Simulation summary

an O vacancy near the interface of SiO2 on relaxed Si0.5Ge0.5(001), 0.0 Å into the amorphous SiO2 from interface 1 by DFT (r2SCAN) (remark: one site in one model; one charge is only metastable; the same calculation in HSE06 missed its lab check) => ε(0/-1) − E_VBM, Si0.5Ge0.5 3.10 eV, ε(0/-2) − E_VBM, Si0.5Ge0.5 2.01 eV, ε(-1/-2) − E_VBM, Si0.5Ge0.5 0.92 eV